transition-state theory on ωB97M-V//r2SCAN+rVV10 with a CCSD(T) cluster correction predicts that the etch step (*CH2)(*O)2SiF + H(g) → (*O)2SiHF + *CH2• (H• breaking the Si-C back bond, from the Si side; CH2 in place of one of the site's O neighbours) on α-cristobalite SiO2(101) with 4.9 single silanols per nm² (1.63 nm² cell) (remark: this method missed its lab check on barriers; semilocal DFT tends to lower or remove radicals' barriers) has a log10 of the rate of crossing the barrier in s⁻¹ (from the gas at 1 Torr, per free site, 25 °C) of -14.5, a log10 of the rate of crossing the barrier in s⁻¹ (from the gas at 1 Torr, per free site, 250 °C) of -6.3 and a log10 of the rate of crossing the barrier in s⁻¹ (from the gas at 1 Torr, per free site, 600 °C) of -2.0. transition-state theory on rev-vdW-DF2//r2SCAN+rVV10 predicts that the reaction SnCl2(g) + H* → SnHCl2* (insertion in a surface bond) at a surface Si atom on H-terminated Si(001)-(2×1) (computational cell spanning 2.36 nm^2) (remark: not checked against measurements) has a log10 of the rate of crossing the barrier in s⁻¹ (from the gas at 1 Torr, per free site, 400 °C) of -5.5, a log10 of the rate of crossing the barrier in s⁻¹ (from the gas at 1 Torr, per free site, 600 °C) of -3.8, a log10 of the rate of crossing the barrier in s⁻¹ (from the gas at 1 Torr, per free site, 800 °C) of -2.7, a log10 of the rate of crossing the barrier in s⁻¹ (from the gas at 1 Torr, per free site, 1000 °C) of -1.9, a log10 of the rate constant of crossing the barrier in s⁻¹ (from the adsorbed state, 400 °C) of 1.9 and a log10 of the rate constant of crossing the barrier in s⁻¹ (from the adsorbed state, 600 °C) of 4.4. transition-state theory on r2SCAN+rVV10 predicts that the etch step (*Ge)2(*SiH)GeH + Cl2(g) → (*Ge)2GeHCl + *SiHCl (Cl2 breaking the Ge-Si dimer bond) on (100)-(2×1) Si0.5Ge0.5 with one H on each dimer atom (in-plane supercell area: 1.22 nm2) (remark: this method missed its lab check on barriers; a lower path may exist; one random arrangement of the alloy) has a log10 of the rate of crossing the barrier in s⁻¹ (from the gas at 1 Torr, per free site, 25 °C) of 1.6, a log10 of the rate of crossing the barrier in s⁻¹ (from the gas at 1 Torr, per free site, 250 °C) of 2.2, a log10 of the rate of crossing the barrier in s⁻¹ (from the gas at 1 Torr, per free site, 600 °C) of 2.7, a log10 of the rate constant of crossing the barrier in s⁻¹ (from the adsorbed state, 25 °C) of 7.5, a log10 of the rate constant of crossing the barrier in s⁻¹ (from the adsorbed state, 250 °C) of 9.6 and a log10 of the rate constant of crossing the barrier in s⁻¹ (from the adsorbed state, 600 °C) of 10.8. transition-state theory on rev-vdW-DF2//r2SCAN+rVV10 gives the reaction AsH3(g) → AsH2* + H* (dissociative adsorption; AsH2 goes to the Ge adatom and H to the Ge rest atom) at an adatom and the nearest rest atom (bare Ge and bare Ge) on clean Ge(111)-2x2, adatom model (1.66 nm² simulation cell) (remark: r2SCAN+rVV10 missed its lab check on barriers) a log10 of the rate of crossing the barrier in s⁻¹ (from the gas at 1 Torr, per free site, 300 °C) of 0.8, a log10 of the rate of crossing the barrier in s⁻¹ (from the gas at 1 Torr, per free site, 400 °C) of 1.1, a log10 of the rate of crossing the barrier in s⁻¹ (from the gas at 1 Torr, per free site, 500 °C) of 1.3, a log10 of the rate constant of crossing the barrier in s⁻¹ (from the adsorbed state, 300 °C) of 8.0, a log10 of the rate constant of crossing the barrier in s⁻¹ (from the adsorbed state, 400 °C) of 8.5 and a log10 of the rate constant of crossing the barrier in s⁻¹ (from the adsorbed state, 500 °C) of 8.8.